InAs(111)B-2×2 free of foreign adsorbates, reaction AsH3(g) → AsH2* + H* (dissociative adsorption) at two atoms of one trimer (bare As and bare As), 1.92 nm² cell by r2SCAN+rVV10 (remark: not checked against measurements) => adsorption energy before reaction (negative if bound) -0.28 eV
α-quartz silicon(IV) oxide [P3221], Mg–Mg complex (Mg_Si–Mg_Si), in its lowest form at each charge by DD-r2SCAN (remark: depends on the cell's size; not checked against measurements) => pressure coefficient of the transition level's height above the valence band (0/-1) 47 meV/GPa, pressure coefficient of the transition level's depth below the conduction band (0/-1) 82 meV/GPa
wurtzite AlN [P63mc], Hf on Al's site next to Mg on Al's site, charge +1, spin 1/2, about Cs symmetry, nucleus: Al with 4 N at 1.87 to 1.91 Å, 1.91 Å from the atom with the most spin, mean of 2 alike by hybrid DFT (HSE06) (remark: the isotropic part lacks core polarization) => principal ²⁷Al hyperfine value (smallest in size) -24.1 MHz, principal ²⁷Al hyperfine value (middle in size) -26.8 MHz, principal ²⁷Al hyperfine value (largest in size) -27.7 MHz
4H-SiC [P63mc], C on Si's site next to F on C's site, on the hexagonal site of Si and the quasi-cubic site of C, and after taking an electron on the hexagonal site of C and the hexagonal site of Si, net spin 1 μB at charge -2 and 0 μB at charge -3, in a metastable form at charge -3 by hybrid DFT (HSE06) (remark: one charge is never the lowest (negative U)) => mass-weighted displacement ΔQ between the charge states (-2/-3) 1.49 amu^½ Å, largest displacement of an atom between the charge states (-2/-3) 0.27 Å